## Ga6Al2P4Sb3As [Cm]
HSE06 results
mean interatomic distance between antimony and its 4 nearest neighbouring atoms: 2.601 Å
mean interatomic distance between arsenic and its 4 nearest neighbouring atoms: 2.484 Å